formula & case & functional & remark & result \\
\hline
amorphous ternary oxide containing gallium and zinc in a mole ratio of 1 to 1 & Zn atom (bonded to 4 O; 3.55 Å from the defect) at interstitial H (charge +1; as a hydroxyl; nearest metals Zn at 2.3 Å, Zn at 2.3 Å, Ga at 2.4 Å, Zn at 2.5 Å and Ga at 3.0 Å) & LAK on r²SCAN geometries & such values missed their lab check; a learned potential made the glass & quadrupole coupling C_Q of ⁶⁷Zn 39.7 MHz \\
amorphous ternary oxide containing gallium and zinc in a mole ratio of 1 to 2 & Zn atom (bonded to 4 O at 1.86 to 2.05 Å), non-defective cell, melt-quench realization 5 & r²SCAN with semicore states & such values missed their lab check; a learned potential made the glass; the sign means little, as η is near 1 & quadrupole coupling C_Q of ⁶⁷Zn 20.9 MHz \\
amorphous ternary oxide containing indium and zinc in a mole ratio of 1 to 2 & Zn atom (bonded to 4 O; 2.67 Å from the defect) at interstitial H (charge +1; as a hydroxyl; nearest metals Zn at 2.5 Å, Zn at 2.6 Å, Zn at 2.6 Å, Zn at 2.7 Å and Zn at 2.9 Å) & HSE06 on r²SCAN geometries & such values missed their lab check; a learned potential made the glass & quadrupole coupling C_Q of ⁶⁷Zn 19.8 MHz \\
amorphous In-Zn oxide (In:Zn = 1:5) & Zn atom (bonded to 4 O; 2.66 Å from the defect) at an O vacancy holding one H (charge -1; as H on metal; the missing O was bonded to 2 In and 2 Zn; nearest metals Zn at 1.8 Å, In at 2.3 Å, In at 2.4 Å, Zn at 2.7 Å and Zn at 3.6 Å) & LAK on r²SCAN geometries & such values missed their lab check; a learned potential made the glass; it may ionize in a larger cell; metals trap two of the electrons, and in HSE06 such forms are almost never as stable as charge +1; the sign means little, as η is near 1 & quadrupole coupling C_Q of ⁶⁷Zn 28.2 MHz \\
amorphous ternary oxide containing gallium and zinc in a mole ratio of 1 to 5 & Zn atom (bonded to 4 O; 3.39 Å from the defect) at interstitial H (charge -1; as a hydroxyl; nearest metals Zn at 2.5 Å, Zn at 2.5 Å, Zn at 2.6 Å, Zn at 2.6 Å and Zn at 2.9 Å) & DFT-r2SCAN & such values missed their lab check; a learned potential made the glass; it may ionize in a larger cell; metals trap two of the electrons, and in HSE06 such forms are almost never as stable as charge +1; includes a lasting rearrangement of the glass & quadrupole coupling C_Q of ⁶⁷Zn 18.7 MHz; field-gradient asymmetry η 0.70 \\